Computed values

Fm$\bar{3}$m Xe (111)/Fm$\bar{3}$m Mg$_{2}$Sn (111) / r2SCAN+rVV10 with HSE06 band edges / ΔE$_{v}$ (Xe relative to Mg$_{2}$Sn) -5.02 eV / ΔE$_{c}$ (Xe relative to Mg$_{2}$Sn) 1.90 eV
Fm$\bar{3}$m K$_{2}$SiF$_{6}$ (110)/R$\bar{3}$m RbNdO$_{2}$ (10$\bar{1}$4) / r2SCAN+rVV10 with HSE06 band edges (remark: 4f levels left out) / ΔE$_{v}$ (K$_{2}$SiF$_{6}$ relative to RbNdO$_{2}$) -5.14 eV / ΔE$_{c}$ (K$_{2}$SiF$_{6}$ relative to RbNdO$_{2}$) 0.277 eV
Ia$\bar{3}$ Sc$_{2}$O$_{3}$ (100)/Pnma NdBO$_{3}$ (101) / r2SCAN+rVV10 with HSE06 band edges (remark: 4f levels left out) / ΔE$_{v}$ (Sc$_{2}$O$_{3}$ relative to NdBO$_{3}$) 0.391 eV / ΔE$_{c}$ (Sc$_{2}$O$_{3}$ relative to NdBO$_{3}$) -0.346 eV
Fm$\bar{3}$m Ar (110)/I4/mmm RbAgO (100), coincidence cell 4 / r2SCAN+rVV10 with HSE06 band edges / ΔE$_{v}$ (Ar relative to RbAgO) -6.93 eV / ΔE$_{c}$ (Ar relative to RbAgO) 0.600 eV
P4$_{2}$/mnm SnO$_{2}$ (110)/Pbam Ca$_{2}$SnO$_{4}$ (101) / r2SCAN+rVV10 with HSE06 band edges / ΔE$_{v}$ (SnO$_{2}$ relative to Ca$_{2}$SnO$_{4}$) -1.60 eV / ΔE$_{c}$ (SnO$_{2}$ relative to Ca$_{2}$SnO$_{4}$) -3.22 eV
I-42d AgGaTe2(110) on I-42d AgAlTe2(110) / r2SCAN+rVV10 with HSE06 band edges / ΔE$_{v}$ (AgGaTe$_{2}$ relative to AgAlTe$_{2}$) 0.281 eV / ΔE$_{c}$ (AgGaTe$_{2}$ relative to AgAlTe$_{2}$) -0.623 eV
P4$_{2}$/mnm ZnF$_{2}$ (100)/P2/c MgWO$_{4}$ (010) / r2SCAN+rVV10 with HSE06 band edges / ΔE$_{v}$ (ZnF$_{2}$ relative to MgWO$_{4}$) -0.907 eV / ΔE$_{c}$ (ZnF$_{2}$ relative to MgWO$_{4}$) 0.433 eV
Fm$\bar{3}$m LiF (100)/Pnma PbBi$_{2}$S$_{4}$ (001) / r2SCAN+rVV10 with HSE06 band edges / ΔE$_{v}$ (LiF relative to PbBi$_{2}$S$_{4}$) -3.45 eV / ΔE$_{c}$ (LiF relative to PbBi$_{2}$S$_{4}$) 7.12 eV
Fm$\bar{3}$m CaF$_{2}$ (110)/I$\bar{4}$2d CuAlS$_{2}$ (101), coincidence cell 2 / r2SCAN+rVV10 with HSE06 band edges / ΔE$_{v}$ (CaF$_{2}$ relative to CuAlS$_{2}$) -5.53 eV / ΔE$_{c}$ (CaF$_{2}$ relative to CuAlS$_{2}$) 0.831 eV
F$\bar{4}$3m GaN (110)/Ia$\bar{3}$ Dy$_{2}$O$_{3}$ (110) / r2SCAN+rVV10 with HSE06 band edges (remark: 4f levels left out) / ΔE$_{v}$ (GaN relative to Dy$_{2}$O$_{3}$) 1.55 eV / ΔE$_{c}$ (GaN relative to Dy$_{2}$O$_{3}$) -0.934 eV
Fm$\bar{3}$m CsF (100)/Fddd SrN$_{6}$ (001) / r2SCAN+rVV10 with HSE06 band edges / ΔE$_{v}$ (CsF relative to SrN$_{6}$) -0.749 eV / ΔE$_{c}$ (CsF relative to SrN$_{6}$) 1.68 eV
P4$_{2}$/mnm SnO$_{2}$ (110)/Pmc2$_{1}$ ScAlN$_{2}$ (110) [wurtzite (10-10)], coincidence cell 2 / r2SCAN+rVV10 with HSE06 band edges / ΔE$_{v}$ (SnO$_{2}$ relative to ScAlN$_{2}$) -2.22 eV / ΔE$_{c}$ (SnO$_{2}$ relative to ScAlN$_{2}$) -3.58 eV
P$\bar{3}$m1 SrMg$_{2}$Bi$_{2}$ (10$\bar{1}$1)/P6$_{3}$/m Si$_{3}$N$_{4}$ (10$\bar{1}$0) / r2SCAN+rVV10 with HSE06 band edges / ΔE$_{v}$ (SrMg$_{2}$Bi$_{2}$ relative to Si$_{3}$N$_{4}$) 2.93 eV / ΔE$_{c}$ (SrMg$_{2}$Bi$_{2}$ relative to Si$_{3}$N$_{4}$) -2.29 eV
I4/mmm Ca$_{2}$ZnN$_{2}$ (001)/P4/ncc Sr$_{3}$SiO$_{5}$ (100) / r2SCAN+rVV10 with HSE06 band edges / ΔE$_{v}$ (Ca$_{2}$ZnN$_{2}$ relative to Sr$_{3}$SiO$_{5}$) 2.18 eV / ΔE$_{c}$ (Ca$_{2}$ZnN$_{2}$ relative to Sr$_{3}$SiO$_{5}$) -1.83 eV
Fm-3m NaCl(110) on Pnma GdScO3(100) / r2SCAN+rVV10 with HSE06 band edges (remark: 4f levels left out) / ΔE$_{v}$ (NaCl relative to GdScO$_{3}$) -1.88 eV / ΔE$_{c}$ (NaCl relative to GdScO$_{3}$) -1.48 eV
Fm-3m NaCl(110) on I-42d CuInSe2(110), fit 2 / r2SCAN+rVV10 with HSE06 band edges / ΔE$_{v}$ (NaCl relative to CuInSe$_{2}$) -3.43 eV / ΔE$_{c}$ (NaCl relative to CuInSe$_{2}$) 2.52 eV
Fm-3m CdF2(111) on R-3 SbI3(0001) / r2SCAN+rVV10 with HSE06 band edges / ΔE$_{v}$ (CdF$_{2}$ relative to SbI$_{3}$) -3.20 eV / ΔE$_{c}$ (CdF$_{2}$ relative to SbI$_{3}$) -0.161 eV
Fm$\bar{3}$m LiI (100)/I$\bar{4}$2d MgSiAs$_{2}$ (101) / r2SCAN+rVV10 with HSE06 band edges / ΔE$_{v}$ (LiI relative to MgSiAs$_{2}$) -1.81 eV / ΔE$_{c}$ (LiI relative to MgSiAs$_{2}$) 1.40 eV
F-43m ZnTe(110) on P63/m Ba4Ta2O9(0001), fit 2 / r2SCAN+rVV10 with HSE06 band edges / ΔE$_{v}$ (ZnTe relative to Ba$_{4}$Ta$_{2}$O$_{9}$) 1.54 eV / ΔE$_{c}$ (ZnTe relative to Ba$_{4}$Ta$_{2}$O$_{9}$) -2.02 eV
P42/mnm SnO2(110) on F-43m GaN(110) / r2SCAN+rVV10 with HSE06 band edges / ΔE$_{v}$ (SnO$_{2}$ relative to GaN) -2.27 eV / ΔE$_{c}$ (SnO$_{2}$ relative to GaN) -2.42 eV
Fm$\bar{3}$m Li$_{2}$O (111)/Pnma CaSc$_{2}$O$_{4}$ (100) / r2SCAN+rVV10 with HSE06 band edges / ΔE$_{v}$ (Li$_{2}$O relative to CaSc$_{2}$O$_{4}$) -0.703 eV / ΔE$_{c}$ (Li$_{2}$O relative to CaSc$_{2}$O$_{4}$) 0.768 eV
Fm$\bar{3}$m NaBr (100)/P$\bar{3}$m1 La$_{2}$O$_{2}$S (0001) / r2SCAN+rVV10 with HSE06 band edges / ΔE$_{v}$ (NaBr relative to La$_{2}$O$_{2}$S) -1.11 eV / ΔE$_{c}$ (NaBr relative to La$_{2}$O$_{2}$S) 0.145 eV
Pm$\bar{3}$m RbCaF$_{3}$ (110)/P3$_{1}$21 B$_{2}$O$_{3}$ (10$\bar{1}$1), coincidence cell 4 / r2SCAN+rVV10 with HSE06 band edges / ΔE$_{v}$ (RbCaF$_{3}$ relative to B$_{2}$O$_{3}$) -1.19 eV / ΔE$_{c}$ (RbCaF$_{3}$ relative to B$_{2}$O$_{3}$) -0.984 eV
Fm-3m KCl(100) on P42/mnm CoF2(100), fit 2 / r2SCAN+rVV10 with HSE06 band edges / ΔE$_{v}$ (KCl relative to CoF$_{2}$) -0.506 eV / ΔE$_{c}$ (KCl relative to CoF$_{2}$) 1.12 eV
Fm$\bar{3}$m BaS (100)/Fm$\bar{3}$m ScN (100) / r2SCAN+rVV10 with HSE06 band edges / ΔE$_{v}$ (BaS relative to ScN) -1.48 eV / ΔE$_{c}$ (BaS relative to ScN) 0.667 eV
Fm$\bar{3}$m LiBr (100)/Pnma CsPbBr$_{3}$ (010) / r2SCAN+rVV10 with HSE06 band edges / ΔE$_{v}$ (LiBr relative to CsPbBr$_{3}$) -1.24 eV / ΔE$_{c}$ (LiBr relative to CsPbBr$_{3}$) 3.23 eV
Pm$\bar{3}$m KZnF$_{3}$ (100)/P4/nmm CaHI (001) / r2SCAN+rVV10 with HSE06 band edges / ΔE$_{v}$ (KZnF$_{3}$ relative to CaHI) -0.958 eV / ΔE$_{c}$ (KZnF$_{3}$ relative to CaHI) 1.51 eV
P$\bar{3}$m1 MgCl$_{2}$ (0001)/Cmcm DyCl$_{3}$ (001), coincidence cell 2 / r2SCAN+rVV10 with HSE06 band edges (remark: 4f levels left out) / ΔE$_{v}$ (MgCl$_{2}$ relative to DyCl$_{3}$) -0.253 eV / ΔE$_{c}$ (MgCl$_{2}$ relative to DyCl$_{3}$) 1.96 eV
Fm$\bar{3}$m Ar (111)/Fm$\bar{3}$m Mg$_{2}$Sn (111) / r2SCAN+rVV10 with HSE06 band edges / ΔE$_{v}$ (Ar relative to Mg$_{2}$Sn) -7.95 eV / ΔE$_{c}$ (Ar relative to Mg$_{2}$Sn) 2.42 eV
Fm$\bar{3}$m SrF$_{2}$ (110)/I4$_{1}$/a BaMoO$_{4}$ (001), coincidence cell 2 / r2SCAN+rVV10 with HSE06 band edges / ΔE$_{v}$ (SrF$_{2}$ relative to BaMoO$_{4}$) -1.57 eV / ΔE$_{c}$ (SrF$_{2}$ relative to BaMoO$_{4}$) 1.97 eV
F$\bar{4}$3m AlP (100)/Fm$\bar{3}$m CaO (100) / r2SCAN+rVV10 with HSE06 band edges / ΔE$_{v}$ (AlP relative to CaO) 2.16 eV / ΔE$_{c}$ (AlP relative to CaO) -0.883 eV
Fm$\bar{3}$m CaF$_{2}$ (110)/I4mm BaSrTi$_{2}$O$_{6}$ (100) [perovskite (110)] / r2SCAN+rVV10 with HSE06 band edges / ΔE$_{v}$ (CaF$_{2}$ relative to BaSrTi$_{2}$O$_{6}$) -3.61 eV / ΔE$_{c}$ (CaF$_{2}$ relative to BaSrTi$_{2}$O$_{6}$) 2.57 eV